Calculated properties

With PBEsol, we obtain for TaVCN (R3m) a density of states within about 0.2 eV of the Fermi level of 0.426 states/eV per atom and a mean Fermi velocity of 4.675 10⁵ m/s.

With PET-OMat-S (machine-learned potential), we obtain for TaNb3As2P2 (Cm, #8) (ε_[100] = -0.8%, uniaxial) an energy relative to the unstrained cell of 0.651 meV/atom and a uniaxial stress, positive in tension of -1.540 GPa.

Calculations on Sr3MgPtO6 (R-3c, #167) (ε_[1-100] = +1.6%, uniaxial) with mBJ (remark: doubtful: the differences between the cells may be largely numerical noise or rounding) yield a hole mass (harmonic mean over directions) of 2.342 m_e.

With LAK, we obtain for TiHfCN (Pm, #6) (ε_[001] = +0.8%, uniaxial) a density of states within about 0.4 eV of the Fermi level of 0.284 states/eV per atom.

With PBE, we obtain for NaSrP (P-62m) (-0.5% biaxial strain in the (0001) plane) a lattice constant a of 7.661 Å, a lattice constant c of 4.508 Å, a density of 3.079 g/cm³, a mean distance to the nearest neighbour of 3.014 Å, a shortest distance from Na to its first shell of neighbours of 2.918 Å and a longest distance from Na to its first shell of neighbours of 3.564 Å.

With PBEsol, we obtain for ferroelectric orthorhombic hafnium oxide (ε_[100] = +2%, uniaxial) a lowest optical phonon at the zone centre (negative if imaginary) of 122.3 cm⁻¹, a mean electronic relative permittivity of 5.072 and a long-wavelength refractive index (mean over directions) of 2.252. In experiments on unstrained HfO2 (phase not stated), the electronic permittivity is 4 (refractive index squared) and the refractive index is 1.95 (infrared).

Calculations on SnSi4Ge5 (I-4, #82) (ε_[100] = +1%, uniaxial) with PET-OMat-S (machine-learned potential) yield a volume of 23.4 Å³/atom.

With PBE, we obtain for Sc2InN3 (P-3m1, #164) (pressurized to 1.5 GPa) a change in volume of -0.789 %.

Calculations on Ga3P2As (P3m1, #156) (sheared by +3.6% between the [1-100] and [0001] axes) with HSE06@PBE yield a calculated band gap of 1.81 eV.

Calculations on RuMoN2 (P-3m1) with PET-OMat-S (machine-learned potential) yield a volume of 9.9 Å³/atom.

Calculations on Cd5Se2Te3 (I-4m2) with PBE yield an energy of formation of -0.50 eV/atom.

With PET-OMAD-S (machine-learned potential), we obtain for InGa3Sb3As (P3m1, #156) a shear modulus (Hill average) of 23.02 GPa, a Young's modulus (Hill average) of 59.51 GPa, an elastic constant C11 of 77.90 GPa, an elastic constant C12 of 33.52 GPa, an elastic constant C13 of 26.61 GPa and an elastic constant C33 of 102.6 GPa.